First-principles data

* H-terminated Si(111) (initially one H per surface Si) with 5.2 H atoms per nm² replaced by F, recoil ejection of SiF from the surface, kick along the outward normal to the group SiF as a whole, which has 3 Si-Si bonds to the surface and whose Si lies 1.62 Å below the highest atom, 1.15 nm² cell at 0 K: r²SCAN mean length of its Si-Si bonds to the surface (before the kick) 2.35 Å, Si-F bond length within the group (before the kick) 1.62 Å, net Bader (AIM) charge on the group in the pre-recoil state -0.18 e